Simulation summary

a-InGaZnO$_4$ (cooling rate 3 K/ps), In atom (neighbours O at 2.07, 2.10, 2.15, 2.19, 2.32 and 2.39 Å; nearest metal In at 3.20 Å; 3.29 Å from the defect) at interstitial H (charge 0; as H on metal; nearest metals Zn at 1.7 Å, Zn at 1.7 Å, Ga at 2.8 Å, In at 3.1 Å and In at 3.2 Å) by r2SCAN (remark: a learned potential made the glass; the structure isn't a minimum in HSE06; this form is never the stable one in HSE06) → s-projected atomic spin population (PAW sphere) -0.001 electrons, p-orbital spin population in the atom's PAW sphere -0.002 electrons, local d spin magnetization in the PAW sphere 0.001 electrons